a-As15Te85 (at.%)
functional: r2SCAN+rVV10
remark: a learned potential made the glass
modulus of elasticity: 17.9 GPa
mean coordination number (MCN): 2.37
mean bond distance: 2.777 angstrom
E_form: 0.127 eV per atom

amorphous Ga41In32Zn27 oxide
functional: r2SCAN with HSE06's shift
remark: a learned potential made the glass
refractive index n at λ = 633 nm: 1.987

a-Ga20Ge9Te31Se40 (at.%)
functional: r2SCAN+rVV10
remark: a learned potential made the glass
gravimetric density: 4.980 g/cc
modulus of elasticity: 24.3 GPa
mean coordination number (MCN): 2.82
mean bond distance: 2.524 angstrom
E_form: -0.277 eV per atom

a-(In2O3)0.449(HfO2)0.435(SnO2)0.116
functional: r2SCAN+rVV10
remark: a learned potential made the glass
gravimetric density: 7.603 g/cc
modulus of elasticity: 124 GPa
average number of nearest neighbors per cation: 5.89
mean bond distance: 2.138 angstrom
E_form: -2.41 eV per atom

amorphous Ge38In19Te43
functional: r2SCAN with HSE06's shift
remark: a learned potential made the glass
refractive index n at λ = 1550 nm: 4.794

a-(SiO2)0.753(Al2O3)0.124(SrO)0.124
functional: a learned potential
specific mass: 2.569 g/cc
atomic density (N): 68.42 atoms/nm³
coordination number averaged over all cations: 4.349

amorphous Zr90La10 oxynitride with 39% N
functional: r2SCAN with HSE06's shift
remark: a learned potential made the glass
computed Tauc gap: 3.09 eV
refractive index n at λ = 633 nm: 2.490

a-HfO2–La2O3 (90.7 mol% HfO2, 9.3 mol% La2O3)
functional: r2SCAN
remark: a learned potential made the glass
low-frequency dielectric constant: 20.5

a-C18H16N21Si45 (mass density 2.093 g cm⁻³)
functional: r2SCAN+rVV10
remark: a learned potential made the glass
modulus of elasticity: 114 GPa
mean bond distance: 1.882 angstrom
E_form: -0.256 eV per atom
hydrostatic stress (compression positive): -3.4 GPa

a-(B2O3)0.282(GeO2)0.462(SiO2)0.256
functional: r2SCAN
remark: a learned potential made the glass
low-frequency dielectric constant: 4.34

a-Ag11Se89 (at.%)
functional: r2SCAN+rVV10
remark: a learned potential made the glass
gravimetric density: 4.870 g/cc
modulus of elasticity: 17.9 GPa
mean coordination number (MCN): 2.57
mean bond distance: 2.481 angstrom
E_form: 0.0841 eV per atom

a-Si0.62B0.38O0.87N0.63
functional: r2SCAN with HSE06's shift
remark: a learned potential made the glass
computed Tauc gap: 5.23 eV
refractive index n at λ = 633 nm: 1.643